DFT results

compound	symmetry	system	functional	remark	result
OsAsSe	P21/c	189Os Mössbauer parameters	r2SCAN meta-GGA	-	signed quadrupole coupling constant (QCC) of Os -11.05 mm/s; V_zz(Os) -15.5 ×10²¹ V/m²; quadrupole asymmetry parameter for osmium 0.18
Rb2LiAmCl6	Fm-3m	-	r²SCAN+rVV10	-	Am local moment 5.70 Bohr magnetons
UBaRb2Te4	P2/m	-	r²SCAN+rVV10	-	⟨V_Bader⟩(Rb) 31.1 Å³; ⟨V_Bader⟩(Ba) 29.0 Å³; ⟨V_Bader⟩(U) 23.9 Å³; ⟨V_Bader⟩(Te) 54.2 Å³
ZrMnCuSi2	I-4m2	-	r²SCAN + spin-orbit coupling	-	m_orb(Zr) for M ∥ [−0.16 0 1] 0.000 Bohr magnetons; m_orb(Mn) for M ∥ [−0.16 0 1] 0.012 Bohr magnetons; m_orb(Zr) for M ∥ [1 0 0.02] -0.003 Bohr magnetons; m_orb(Mn) for M ∥ [1 0 0.02] 0.023 Bohr magnetons
TiAuSi2	Cmcm	-	r2SCAN meta-GGA	-	V_zz(Au) -16.9 ×10²¹ V/m²; quadrupole asymmetry parameter for gold 0.40
ThSrBr6	Pmma	mobile electrons	HSE06 + spin-orbit coupling	-	Seebeck coefficient (1e+20 cm⁻³ doping, 300 K) -185 μV/K; Seebeck coefficient (1e+21 cm⁻³ doping, 300 K) -28 μV/K
PtRhBa2	R3m	-	r²SCAN+rVV10	-	V_zz(Rh) -1.28 ×10²¹ V/m²; V_zz(Pt) 9.21 ×10²¹ V/m²; quadrupole asymmetry parameter for platinum 0.00
Bi2TeI	R-3m	-	r²SCAN + spin-orbit coupling	The undoped crystal's own electrons and holes change the coefficient by 10 μV/K or more up to 10²⁰ per cm³ at 300 K, up to 10²⁰ at 600 K and up to 10²¹ at 900 K, and the second set's often at heavier doping and lower temperature too. Those values, of which some even have their sign reversed, hang on the overlap, and on giving electrons and holes the same relaxation time. r2SCAN can close a real gap. HSE06 gives these bands no gap	intrinsic S at 300 K -8 μV/K; intrinsic S at 900 K -4 μV/K